Q: What does PBE give for PdNiAg2 [Pmmm]?
A: The lowest optical phonon at the zone centre (negative if imaginary) is 82.15 cm⁻¹.

Task: estimate the PET-MAD-S 1.6 (machine-learned potential) result for ordered AlP0.2As0.8 [#160].
Answer: lowest optical phonon at the zone centre (negative if imaginary) 53.32 cm⁻¹